Computed values

| Formula | Symmetry | System | Method | Remark | Result | lab value |
|---|---|---|---|---|---|---|
| B2 CoFe | - | - | WC | - | DOS near E_F (about ±0.2 eV) 0.723 states/eV per atom; spin polarization near the Fermi level -59.68 %; highest spin moment of any atom 2.797 Bohr magnetons | ordered moment 3 μB (CuZn type, for Fe, ordered state) |
| tetragonal VWN2Se2 | P4/mmm | +3% isotropic strain within the (001) plane | PBE+D3(BJ) | doubtful: the average over energy may be far from the value at the Fermi level itself, and can even change the other way | DOS near E_F (about ±0.2 eV) 0.586 states/eV per atom; spin polarization near the Fermi level 13.48 % | - |
| NaCl-type erbium arsenide | - | - | DFT (PBEsol) | - | DOS near E_F (about ±0.2 eV) 3.760 states/eV per atom; mean Fermi speed 0.699 10⁵ m/s; spin polarization near the Fermi level -90.62 %; highest spin moment of any atom 2.632 Bohr magnetons | - |
| hexagonal SnSeTe | P63mc | under an applied pressure of 1 GPa | DFT-LDA | - | DOS near E_F (about ±0.2 eV) 0.563 states/eV per atom | - |
| Nb2Se2STe | - | freestanding sheet, +2% in-plane uniaxial strain perpendicular to the shortest lattice vector | DFT (PBEsol) | - | DOS near E_F (about ±0.2 eV) 0.868 states/eV per atom; E_strain 3.333 meV/atom; uniaxial stress (tension positive) 1.625 N/m | - |
| tetragonal Ti2HgC2 | P4mm | [110] axis strained uniaxially by -1.5% | r2SCAN meta-GGA | - | DOS near E_F (about ±0.2 eV) 0.243 states/eV per atom | - |
| orthorhombic TaNbAsP | Imm2 | +0.8% isotropic strain within the (001) plane | DFT (PBEsol) | - | DOS near E_F (about ±0.2 eV) 0.183 states/eV per atom | - |
| V4C3N | Pm-3m | - | LAK | - | DOS near E_F (about ±0.2 eV) 0.551 states/eV per atom | - |
| cubic CuCoAl2 | Fm-3m | - | DFT (PBEsol) | - | DOS near E_F (about ±0.2 eV) 0.525 states/eV per atom; mean Fermi speed 5.426 10⁵ m/s | - |
| rhombohedral Mn2FeCuSb2 | R3m | - | DFT (PBE) | - | DOS near E_F (about ±0.2 eV) 0.448 states/eV per atom; spin polarization near the Fermi level 97.59 %; highest spin moment of any atom 3.663 Bohr magnetons | - |
| monoclinic ZrMoSe2Te2 | Cm | +2% [001] uniaxial strain, lateral dimensions fixed | PBE+D3(BJ) | - | DOS near E_F (about ±0.2 eV) 0.558 states/eV per atom; E_strain 2.834 meV/atom; uniaxial normal stress (compression negative) 1.957 GPa | - |
| Zr3SSe3Te2 | - | freestanding sheet | optB88-vdW | - | DOS near E_F (about ±0.2 eV) 0.186 states/eV per atom | - |